Cd₈SeTe₇ [Pmm2] by DFT (PBEsol) => mean atomic volume 33 Å^3/atom
InGa4AlN6 [P3] by DFT-LDA => computed band gap Eg 1.9 eV
MgYPdAg intermetallic [F-43m], (110) slab, film thickness 12.0 Å by HSE06 hybrid DFT => DOS within ~0.2 eV of EF 0.535 states/eV per atom
Cu2ZnSnS4 [P-42c], neutral Sn vacancy, 32-atom cell, from the pure elements by HSE06 hybrid DFT (remark: doubtful: it includes the strain energy of another functional's geometry) => formation energy 5.1 eV